In6Se5S, sheet by SCAN -> m_e* 0.20 m_e
rhombohedral In3ScO6 (R3) by r²SCAN+rVV10 -> m_e* 0.29 m_e
defect chalcopyrite zinc gallium sulfide (I-4), under uniaxial strain of -0.5% in the [100] direction by DFT-r2SCAN -> m_e* 0.25 m_e
MgCdS2 (R-3m) by TASK -> m_e* 0.35 m_e